Calculated properties

1. hexagonal LaPt4B in P6/mmm, No. 191: r²SCAN+rVV10 volume 16.5 Å^3/atom
2. 1.6-µm-thick (GeSi)(Si) layer doped at 2 × 10¹⁵ cm⁻³: VASP (PBE) BV 34.2 V, electron drift velocity at the onset of breakdown 0.876 10⁷ cm/s, electric field F at αh = 10⁴ cm⁻¹ 0.263 MV/cm
3. wurtzite-stannite Li2CdGeS4: r2SCAN crystal density 3.18 g/cm3, ΔE vs. competing phases -11 meV per atom, atomisation energy per atom 3.49 eV per atom
4. monoclinic KSbO2 in C2/c, No. 15: r2SCAN crystal density 4.25 g/cm3, ΔE vs. competing phases -37 meV per atom, atomisation energy per atom 3.92 eV per atom
5. LiSbO2 in C2/c: optB86b-vdW crystal density 4.39 g/cm3, ΔE vs. competing phases 48 meV per atom
6. (111) cubic Ni2ZrSb surface in Fm-3m, No. 225, no spin: PBE workfunction 4.63 eV
7. cubic H2O in Pn-3m, No. 224: HSE06 calculated minimum direct band gap 8.10 eV [measured: H2O (ice, P63/mmc): optical gap 7.4 eV (ultraviolet absorption edge)]
8. Re2RuOs2 in Ama2, (100) surface: PET-MAD, on a structure that it relaxed and DFT didn't hydrogen adatom adsorption energy Ead predicted by an ML potential on its own relaxed structure -0.64 eV, nitrogen adatom adsorption energy Ead predicted by an ML potential on its own relaxed structure -1.37 eV, E_ads(H) − E_ads(N) (MLIP relaxation and energies) 0.73 eV